Relaxed structures from a DFT study of interstitial Si near the interface of SiO2 on Si3N4

They can include metastable forms and reference structures, such as a clean host or a free molecule. Learned potentials proposed many of the starting structures, and made any amorphous part.

A periodic cell (H22N162O150Si195, charge +1, net moment 1 μB), relaxed in HSE06:
529
Lattice="11.3 11.3 0 -11.3 11.3 0 0.0291 0.0511 25.4063" pbc="T T T"
O -4.98 10.147 0.132
Si -4.422 8.626 0.229
O 6.308 10.131 0.177
O -2.275 5.883 0.34
N 1.808 6.482 0.337
Si 6.857 8.603 0.259
Si -8.09 9.735 0.304
O -0.793 10.58 0.31
O 10.465 10.563 0.347
N -0.545 7.85 0.371
Si 3.251 9.759 0.378
O -2.285 17.175 0.367
N 1.804 17.765 0.36
N -0.575 19.148 0.454
Si -1.649 2.242 0.739
Si -1.66 13.542 0.691
O 4.99 5.905 0.81
N -7.098 8.38 0.797
N 4.193 8.363 0.838
O 4.983 17.235 0.818
N 1.691 9.283 0.874
O -0.207 14.233 0.93
N 1.677 20.563 0.881
O -0.198 2.943 0.97
Si 1.162 2.004 1.1
N -7.518 11.143 1.089
Si 1.164 13.313 1.059
Si -5.174 16.084 1.104
Si 6.106 16.106 1.117
N 3.807 11.161 1.157
N -2.984 3.096 1.31
Si 3.486 3.82 1.341
Si -5.787 10.906 1.278
Si 5.538 10.903 1.335
N -2.985 14.388 1.299
Si 3.478 15.123 1.342
Si -1.271 6.607 1.384
Si -1.289 17.896 1.421
N -5.027 12.332 1.619
N 6.285 12.336 1.657
O -8.735 13.834 1.706
O 2.56 13.832 1.687
N -6.208 14.803 1.745
N 6.623 7.941 1.841
N -4.657 7.97 1.812
N -2.034 12.156 1.812
N 5.086 14.814 1.753
Si -0.674 11.125 1.88
Si 10.617 11.113 1.905
N 9.273 12.171 1.872
N -0.083 5.51 1.992
Si 1.532 6.142 1.963
N -0.091 16.796 2.013
Si 1.527 17.427 1.979
Si -3.518 12.888 2.075
Si 7.788 12.905 2.108
N 0.677 0.866 2.242
N 0.684 12.173 2.21
N 2.714 4.964 2.331
N 2.714 16.255 2.347
N -4.183 5.292 2.433
Si -6.258 8.416 2.361
Si 5.041 8.404 2.402
N -4.184 16.569 2.441
Si 1.315 9.196 2.577
Si 1.311 20.489 2.581
Si -5.773 13.442 2.734
Si -3.257 3.906 2.812
N -0.311 9.762 2.835
N 5.227 10.038 2.843
N -6.086 10.051 2.793
Si 5.528 13.46 2.751
Si -3.256 15.182 2.809
Si -3.892 6.934 2.943
N -2.133 7.118 2.868
H -1.021 9.047 2.945
Si -7.535 11.013 2.888
Si 3.784 11.015 2.935
N -2.149 18.397 2.901
H -1.017 20.334 2.949
N -0.312 21.057 2.868
Si -3.902 18.208 2.966
N 1.484 7.546 3.069
N 1.479 18.839 3.079
N -4.212 13.832 3.413
N 7.083 13.866 3.429
Si -0.312 4.622 3.453
H 3.634 6.858 3.479
N -8.909 10.179 3.516
N 2.392 10.178 3.523
Si -0.317 15.914 3.47
H 3.631 18.184 3.453
N -6.982 12.554 3.643
N 0.878 3.424 3.74
N -1.801 3.857 3.741
N -6.886 7.48 3.669
N 4.399 7.474 3.702
N 4.327 12.563 3.667
N 0.876 14.716 3.746
N -1.807 15.143 3.748
Si 0.706 1.693 3.846
Si 2.382 4.236 3.845
Si 0.713 12.986 3.827
Si 2.378 15.534 3.859
H -1.569 1.895 4.122
H -1.558 13.198 4.106
N -0.837 12.571 4.428
N -0.837 1.295 4.465
Si -1.636 6.729 4.514
Si -1.644 18.015 4.539
N -0.133 6.005 4.629
N -4.469 7.395 4.563
N 6.822 7.374 4.584
N -0.137 17.295 4.648
N 2.418 5.662 4.726
Si 1.353 6.918 4.718
N 2.415 16.965 4.731
Si 1.345 18.217 4.725
N -9.336 12.44 4.905
N 1.964 12.437 4.9
N 3.434 3.521 4.987
N 3.428 14.823 5.004
N -2.858 5.572 5.088
Si -6.052 7.207 5.144
Si -9.407 10.716 5.101
Si 1.892 10.714 5.105
Si -7.772 13.158 5.108
Si 3.524 13.162 5.121
N -2.866 16.856 5.112
Si 5.242 7.197 5.168
H -3.882 13.755 5.2
H 7.422 13.781 5.201
Si -2.267 4.04 5.458
Si -2.276 15.322 5.462
N 0.321 10.414 5.665
N 0.324 21.719 5.674
N -2.029 7.792 5.824
Si -1.021 11.612 5.771
Si 10.278 11.61 5.786
N -2.038 19.078 5.846
Si -3.509 6.863 5.903
Si -3.516 18.148 5.925
Si 3.309 4.983 5.957
N 4.867 5.659 6.024
N -3.242 14.011 5.96
N 8.066 14.03 5.96
Si 3.313 16.293 5.959
N 4.876 16.965 6.003
N 1.862 7.694 6.205
N -8.23 10.144 6.24
N 3.069 10.141 6.244
N 1.859 19 6.205
N -2.383 10.688 6.266
N 8.915 10.682 6.27
H -0.467 5.041 6.381
H -5.752 10.667 6.433
H 5.549 10.665 6.43
H -0.458 16.308 6.362
N -6.236 8.272 6.538
N 5.062 8.271 6.554
N -1.138 4.338 6.663
N -7.124 12.835 6.687
N 4.176 12.831 6.692
N -1.13 15.608 6.652
Si -7.943 8.524 6.787
Si 3.355 8.521 6.795
Si -2.005 9.092 6.88
Si -2.011 20.386 6.891
Si -7.025 11.133 6.976
Si 4.278 11.13 6.976
N -0.577 0.849 7.325
N -0.57 12.158 7.304
N 2.281 5.166 7.366
N -4.291 6.559 7.376
Si 0.35 10.646 7.372
N 2.287 16.478 7.368
Si -5.51 16.57 7.437
Si 5.799 16.575 7.417
N -4.301 17.853 7.398
Si 0.352 21.941 7.381
Si -3.837 13.791 7.549
Si 7.47 13.795 7.547
N 6.064 14.847 7.644
Si 1.832 6.789 7.734
N -3.605 9.163 7.723
N 7.688 9.161 7.732
Si -3.325 10.899 7.739
Si 7.973 10.895 7.742
N -5.241 14.844 7.654
Si 1.833 18.099 7.737
Si -4.97 8.137 7.833
Si 6.324 8.134 7.849
N -0.541 9.289 7.938
N -4.51 12.174 7.915
N 6.794 12.175 7.913
N -0.546 20.585 7.944
N -9.671 11.513 8.138
N 1.627 11.514 8.135
Si -6.628 13.849 8.09
Si 4.678 13.853 8.084
Si -1.05 3.803 8.245
Si -1.049 15.1 8.24
N 0.581 3.161 8.264
N 3.164 7.69 8.322
N 0.585 14.464 8.261
N 3.168 19 8.317
Si 0.53 1.498 8.41
Si 0.53 12.802 8.399
N -2.371 2.718 8.498
N -2.375 14.022 8.496
Si 1.952 4.065 8.627
Si 1.956 15.37 8.62
N -7.091 10.848 8.702
N 4.211 10.848 8.702
N 4.912 16.851 8.833
N 4.902 5.542 8.854
N 0.584 6.953 8.929
N -8.041 14.388 8.881
N 3.265 14.396 8.87
N 0.585 18.257 8.933
N -2.423 11.168 9.175
N 8.876 11.159 9.178
Si -5.643 11.678 9.233
Si 5.66 11.679 9.231
Si 0.247 8.61 9.283
Si 0.234 19.907 9.292
Si -6.995 7.023 9.422
Si 4.294 7.016 9.438
N -5.674 8.15 9.445
Si -8.714 10.973 9.43
Si 2.589 10.978 9.427
N 5.614 8.146 9.459
N -1.084 4.867 9.589
Si -1.895 12.766 9.566
Si 9.41 12.756 9.565
N -1.083 16.166 9.582
H -6.027 16.285 9.613
H 5.283 16.293 9.592
N -6.214 13.163 9.712
N 5.09 13.165 9.704
N 1.695 9.555 9.859
N 1.683 20.853 9.857
N -0.213 1.271 9.968
N -0.217 12.575 9.955
H -1.922 4.818 10.148
H -1.933 16.143 10.124
N 1.702 16.138 10.149
N 1.701 4.836 10.157
Si 0.243 5.747 10.194
Si 0.242 17.048 10.191
N -4.83 10.656 10.286
N 6.465 10.654 10.287
Si -7.749 13.596 10.414
Si 3.557 13.605 10.402
Si -3.248 11.192 10.662
Si 8.05 11.187 10.665
N -8.901 12.293 10.666
N 2.4 12.305 10.659
Si -5.422 9.142 10.822
Si 5.865 9.145 10.831
N -0.394 8.695 10.868
N -0.404 19.987 10.883
N 3.847 6.496 11.029
H -2.498 7.047 10.989
N -2.867 12.891 10.958
N 8.44 12.883 10.957
N 3.861 17.802 11.011
H -2.507 18.341 11.027
Si 2.922 16.336 11.326
Si 0.644 0.864 11.37
Si 2.91 5.026 11.35
Si 0.643 12.175 11.355
Si 1.166 9.227 11.454
Si 1.164 20.518 11.453
Si -1.331 7.549 11.726
N -7.669 14.77 11.717
N 3.66 14.792 11.688
N -0.136 6.268 11.829
N -0.133 17.561 11.828
Si -1.335 18.84 11.758
O -4.239 8.762 11.904
O 7.045 8.755 11.913
N -6.815 9.17 11.892
N 4.467 9.176 11.897
N -2.59 10.784 12.22
N 8.698 10.775 12.226
Si -7.537 7.643 12.293
Si 3.754 7.646 12.304
N -10.361 10.679 12.27
N 0.928 10.694 12.263
N 2.03 8.035 12.404
N 2.04 19.331 12.387
Si -2.227 12.499 12.471
Si 9.068 12.49 12.474
N -0.519 1.596 12.599
N -0.521 12.924 12.573
O 2.213 5.429 12.778
O 2.235 16.739 12.755
Si 1.14 6.636 12.931
O -5.753 16.028 12.942
O 5.619 16.046 12.888
Si 1.153 17.932 12.916
Si -3.857 9.961 12.977
Si 7.429 9.956 12.983
N -5.209 11.077 13.016
N 6.075 11.077 13.013
Si 4.522 14.863 13.218
N -1.697 8.193 13.264
Si -6.672 10.237 13.289
Si 4.606 10.246 13.293
Si -6.829 14.823 13.267
N -1.705 19.459 13.312
H -1.148 9.025 13.447
O -8.019 11.11 13.484
O 3.254 11.116 13.504
H -1.141 20.276 13.516
O -3.279 12.97 13.645
O 8 12.988 13.618
O -5.931 13.543 13.624
O 5.364 13.554 13.59
N -6.64 7.055 13.727
N 4.651 7.063 13.736
O -3.841 6.757 13.84
Si -9.575 10.742 13.774
Si 1.688 10.779 13.781
Si -5.286 5.968 13.868
Si -4.802 12.461 13.943
Si 6.486 12.469 13.924
Si -5.317 17.256 13.901
O -3.87 18.046 13.888
Si 0.113 13.247 14.101
Si 0.064 1.832 14.165
O 1.138 14.487 14.171
O 0.99 3.135 14.384
Si -2.893 7.954 14.45
O 0.824 6.914 14.518
O 0.842 18.199 14.496
Si -2.916 19.246 14.501
O 3.498 3.705 14.606
N -3.725 9.451 14.623
N 7.56 9.455 14.627
O -10.29 11.899 14.599
O 0.964 11.953 14.586
O 3.586 15.127 14.561
O 1.453 9.469 14.674
O 1.521 20.74 14.678
N -6.439 9.546 14.877
N 4.852 9.558 14.878
O -1.166 1.839 15.196
Si -6.773 7.917 15.219
Si 4.528 7.931 15.221
O -1.062 13.498 15.164
O -5.087 5.164 15.275
O -5.142 16.452 15.309
Si 1.534 8.061 15.439
O 6.398 11.855 15.441
Si 2.224 14.726 15.361
Si 1.54 19.329 15.445
Si 2.182 3.288 15.485
O -4.892 11.834 15.454
Si -5.006 10.196 15.604
Si 6.285 10.218 15.598
O 3.051 7.659 15.789
O 3.061 18.935 15.81
O -2.153 7.753 15.868
O -2.24 19.075 15.956
O 2.405 13.33 16.202
O -5.654 7.394 16.302
O 5.614 7.389 16.328
O -8.885 13.174 16.292
O 1.541 15.798 16.417
O 1.544 4.358 16.592
Si -4.955 5.962 16.665
Si -4.991 17.253 16.697
Si -1.119 1.889 16.798
Si -1.065 13.365 16.763
O -0.805 17.136 16.794
O -0.726 5.872 16.874
O 0.926 8.312 16.924
O 0.831 19.532 16.875
Si -1.999 6.812 17.15
O -5.127 9.969 17.222
O 6.148 9.993 17.208
O 0.074 12.334 17.241
O -2.555 12.958 17.163
Si -2.034 18.087 17.21
O -0.873 3.391 17.281
O -3.449 6.096 17.272
O 2.004 10.735 17.27
Si 1.686 12.339 17.287
O 8.761 12.707 17.331
O -3.495 17.368 17.307
O 0.099 1.014 17.367
Si 0.14 4.619 17.4
Si -9.601 12.184 17.408
Si 0.226 16.043 17.374
O -9.354 10.562 17.502
O -0.682 14.728 17.491
O -5.832 16.395 17.741
O 5.512 16.413 17.711
Si 1.403 9.43 18.003
Si 1.2 20.532 18.107
O -6.584 14.039 18.409
O 4.695 14.092 18.363
O -1.703 7.653 18.525
Si 5.792 10.741 18.602
Si -5.397 10.751 18.618
Si -3.308 13.12 18.568
O 7.279 14.517 18.596
O -1.672 18.767 18.644
O 4.346 11.455 18.745
O -4.407 11.99 18.688
O 2.263 12.92 18.685
Si 7.937 13.04 18.665
O -4.027 14.564 18.711
Si 5.817 15.203 18.719
O -0.234 20.95 18.746
O -0.005 9.751 18.8
O 6.788 11.961 18.811
O -8.994 12.816 18.768
Si -5.518 15.204 18.767
O -6.851 11.419 18.871
O 0.59 16.434 18.887
O 0.33 4.87 18.993
O 2.558 8.88 19.046
Si 3.824 12.949 19.107
Si -7.441 12.901 19.178
O 2.087 19.695 19.2
Si -1.194 8.87 19.439
Si -1.357 20.087 19.541
O -2.212 12.775 19.703
O 8.509 9.497 19.754
O -2.513 9.601 19.944
O 5.957 9.712 19.855
O -5.091 9.779 19.888
O 8.907 12.815 19.925
O 5.75 15.936 20.149
O 3.854 6.768 20.239
O -5.688 15.945 20.185
O 3.845 17.874 20.2
Si 2.828 8.009 20.403
Si 0.743 16.277 20.486
Si 2.51 18.77 20.481
Si 0.259 4.489 20.56
Si 0.634 7.319 20.614
O -7.435 13.436 20.702
O 3.909 13.401 20.652
O 1.841 15.109 20.703
O 1.55 3.572 20.789
Si 7.278 9.68 20.803
Si -3.832 9.817 20.897
O 1.328 17.733 20.933
O -0.745 19.943 21.048
O -1.118 3.881 21.146
Si 4.72 5.639 21.082
O -0.453 8.651 21.069
Si 4.846 16.916 21.061
Si -2.289 12.28 21.235
O -0.634 15.839 21.286
O 0.349 5.933 21.356
Si 8.811 12.091 21.367
Si 2.962 3.206 21.497
O 7.522 11.117 21.528
O -3.576 11.309 21.525
Si 3.134 14.543 21.49
O 10.138 11.21 21.595
O -1.002 11.323 21.562
O 3.23 8.85 21.742
O 2.884 19.749 21.726
O 3.681 4.629 21.802
O 7.178 8.526 21.921
O 4.002 15.838 21.933
O -5.496 6.536 21.958
O -3.961 8.673 22.028
O -2.287 13.678 22.034
O 5.689 6.398 22.093
Si -0.503 21.145 22.138
Si -0.35 10.025 22.209
O 1.068 21.499 22.341
O 1.214 10.334 22.378
O 8.754 13.315 22.419
Si -1.229 14.847 22.463
Si -1.486 3.218 22.602
O 2.674 13.764 22.803
Si 6.752 7.303 22.9
Si -4.476 7.367 22.882
O -8.69 13.76 22.857
Si 2.36 9.365 23.013
O 0.012 13.976 22.997
Si 2.17 20.49 22.965
O -0.088 2.612 23.107
O -3.213 6.426 23.28
O -3.25 17.718 23.288
O -1.098 9.44 23.482
O -1.179 20.678 23.521
Si 1.351 2.9 23.745
O -2.092 4.204 23.722
Si 1.432 14.24 23.686
O -1.966 15.599 23.695
O 1.402 4.573 23.83
O 1.442 8.227 23.753
O 1.466 15.914 23.756
O 1.281 19.422 23.805
O 3.668 6.512 24.023
O 3.686 17.832 24.015
O -8.11 9.841 24.057
O 3.307 9.984 24.146
N -5.18 7.771 24.388
N 6.087 7.768 24.407
Si -3.005 5.314 24.459
Si -2.971 16.619 24.456
Si 2.532 5.465 24.603
Si 2.549 16.798 24.598
H -1.761 13.117 24.723
H 9.564 13.07 24.793
O 1.525 13.177 24.907
O 1.504 1.834 24.952
O -4.384 16.032 25.043
O -4.417 4.76 25.053
Si -6.592 7.163 25.139
Si -1.325 9.256 25.091
Si -1.353 20.533 25.114
O 3.365 4.21 25.194
Si 4.687 7.147 25.162
O 3.359 15.528 25.199
O -2.848 8.875 25.296
Si 1.127 8.011 25.352
O 8.43 8.838 25.366
Si 1.078 19.28 25.398
